ordered ScTe0.5Se1.5 (space group P-4m2, tetragonal); SevenNet-0 (machine-learned potential); c11 102.1 GPa; c12 110.7 GPa; c13 57.01 GPa; c33 95.22 GPa; c44 8.24 GPa
KClF2 (space group R-3m, rhombohedral); PET-MAD-S 1.6 (machine-learned potential); c11 29.90 GPa; c12 13.61 GPa; c13 15.78 GPa; c33 27.32 GPa; c44 -3.65 GPa
PtCu2Al (space group F-43m); PET-OMat-S (machine-learned potential); c11 158.4 GPa; c12 163.1 GPa; c44 82.17 GPa
CdHfN2 (space group R-3m); DFT (PBEsol) (remark: doubtful: the cell is unstable against strain in DFT); c11 274.8 GPa; c12 76.00 GPa; c13 86.74 GPa; c33 461.5 GPa; c44 -5.17 GPa
ZnCaBr2 (space group R-3m, rhombohedral); PET-OMAD-S (machine-learned potential); c11 20.47 GPa; c12 4.15 GPa; c13 0.89 GPa; c33 10.67 GPa; c44 -0.17 GPa
ZnBiAsSe (space group R3m); DFT (PBEsol) (remark: doubtful: the cell is unstable against strain in DFT); c11 74.38 GPa; c12 30.40 GPa; c13 18.81 GPa; c33 45.01 GPa; c44 -10.35 GPa
W2TaZrGe2 (space group P4mm, tetragonal); hybrid DFT (HSE06) (remark: doubtful: the cell is unstable against strain in DFT); c11 200.0 GPa; c12 277.4 GPa; c13 137.3 GPa; c33 390.8 GPa; c44 83.98 GPa
Ga2Zn3 (space group P-3m1, trigonal); PET-OMat-S (machine-learned potential); c11 52.51 GPa; c12 54.30 GPa; c13 43.70 GPa; c33 47.48 GPa; c44 -5.86 GPa
CuNiPtHf (space group F-43m, cubic); PET-OMat-S (machine-learned potential) (remark: doubtful: the cell is unstable against strain in DFT); c11 135.1 GPa; c12 189.9 GPa; c44 63.25 GPa
Zn4CaSe5 (space group I-4m2, tetragonal); DFT (PBEsol) (remark: doubtful: the cell is unstable against strain in DFT); c11 93.43 GPa; c12 26.55 GPa; c13 47.90 GPa; c33 82.48 GPa; c44 -56.61 GPa
SrCu2Se2 (space group P-3m1); DFT (PBEsol) (remark: doubtful: the cell is unstable against strain in DFT); c11 119.1 GPa; c12 45.93 GPa; c13 42.14 GPa; c33 121.7 GPa; c44 -30.94 GPa
ZrSiCSn (space group P3m1, trigonal); DFT (PBEsol) (remark: doubtful: the cell is unstable against strain in DFT); c11 145.7 GPa; c12 73.39 GPa; c13 46.95 GPa; c33 277.0 GPa; c44 -343.1 GPa
Sn2Pt2Rh (space group P-3m1, trigonal); DFT (PBEsol) (remark: doubtful: the cell is unstable against strain in DFT); c11 164.2 GPa; c12 213.3 GPa; c13 92.36 GPa; c33 238.1 GPa; c44 26.60 GPa
CuNa2RbO2 (space group I4/mmm, tetragonal); AM05; c11 73.56 GPa; c12 18.25 GPa; c13 34.77 GPa; c33 48.39 GPa; c44 3.48 GPa
MoZr7 (space group P4/mmm, tetragonal); PET-OMat-S (machine-learned potential); c11 106.9 GPa; c12 76.37 GPa; c13 80.95 GPa; c33 92.98 GPa; c44 -2.20 GPa
Sr2MnSeO6 (space group I4/m); PET-OMat-S (machine-learned potential) (remark: not the ground state); c11 205.1 GPa; c12 61.09 GPa; c13 79.28 GPa; c33 183.6 GPa; c44 -36.59 GPa
WLuN3 (space group R3c, rhombohedral); SevenNet-0 (machine-learned potential); c11 186.5 GPa; c12 129.7 GPa; c13 80.17 GPa; c33 144.8 GPa; c44 1.63 GPa
ZrSi3C4 (space group R3m, rhombohedral); GFN1-xTB (tight binding) (remark: doubtful: the cell is unstable against strain in DFT); c11 319.5 GPa; c12 110.3 GPa; c13 81.83 GPa; c33 312.6 GPa; c44 -15.34 GPa
CuNa2PS4 (space group I-42m, tetragonal); HSEsol (remark: doubtful: the cell is unstable against strain in DFT); c11 54.74 GPa; c12 37.48 GPa; c13 31.20 GPa; c33 83.99 GPa; c44 -7.50 GPa
HfSi5C4Ge2 (space group P3m1); PET-MAD-S 1.6 (machine-learned potential); c11 186.7 GPa; c12 86.07 GPa; c13 83.82 GPa; c33 317.6 GPa; c44 -112.4 GPa
InCuSn2 (space group P4/mmm, tetragonal); PET-OMAD-S (machine-learned potential) (remark: doubtful: it relaxed to a cell whose proportions differ from the given one's by over 8%); c11 63.62 GPa; c12 65.22 GPa; c13 52.78 GPa; c33 62.76 GPa; c44 11.66 GPa
TiAu2Li2S4 (space group I-42m, tetragonal); PET-OMAD-S+D3(BJ) (machine-learned potential); c11 119.7 GPa; c12 47.16 GPa; c13 24.31 GPa; c33 33.04 GPa; c44 -60.56 GPa; highest zone-center phonon frequency of the computed cell 476.0 1/cm
NaBrCl2 (space group P63/mmc, hexagonal); PET-MAD-S 1.6 (machine-learned potential); c11 17.60 GPa; c12 9.77 GPa; c13 17.04 GPa; c33 68.61 GPa; c44 -0.49 GPa
PbPo (space group F-43m); DFT (PBEsol) (remark: doubtful: the cell is unstable against strain in DFT); c11 26.76 GPa; c12 25.06 GPa; c44 -7.51 GPa
CdAuNaS2 (space group P3m1, trigonal); DFT (PBEsol) (remark: doubtful: the cell is unstable against strain in DFT); c11 76.45 GPa; c12 104.8 GPa; c13 21.83 GPa; c33 51.36 GPa; c44 3.45 GPa
Au2Ca5O8 (space group I4/mmm, tetragonal); MACE-MPA-0 (machine-learned potential); c11 139.6 GPa; c12 148.9 GPa; c13 26.92 GPa; c33 232.2 GPa; c44 13.72 GPa
Cu2ScLaO2Te2 (space group P4mm, tetragonal); hybrid DFT (HSE06) (remark: doubtful: the cell is unstable against strain in DFT); c11 152.2 GPa; c12 44.67 GPa; c13 49.94 GPa; c33 104.4 GPa; c44 -46.78 GPa
FeMn2Ge (space group F-43m, cubic); hybrid DFT (HSE06) (remark: doubtful); c11 -24.86 GPa; c12 86.13 GPa; c44 -68.14 GPa
ZnAuZr2 (space group I4/mmm, tetragonal); PET-OMat-S (machine-learned potential); c11 136.3 GPa; c12 75.03 GPa; c13 97.27 GPa; c33 173.4 GPa; c44 58.54 GPa
SnSc2S4 (space group R-3m, rhombohedral); rVV10 (remark: doubtful: the cell is unstable against strain in DFT); c11 65.02 GPa; c12 36.42 GPa; c13 13.18 GPa; c33 36.97 GPa; c44 -14.67 GPa
ZnPtRhY (space group F-43m, cubic); hybrid DFT (HSE06) (remark: doubtful: the cell is unstable against strain in DFT); c11 114.6 GPa; c12 147.4 GPa; c44 47.36 GPa
ScCs2FrF6 (space group I4/m, tetragonal); PET-MAD-S 1.6 (machine-learned potential); c11 41.37 GPa; c12 20.23 GPa; c13 25.57 GPa; c33 69.99 GPa; c44 -19.29 GPa; highest zone-center phonon frequency of the computed cell 479.7 1/cm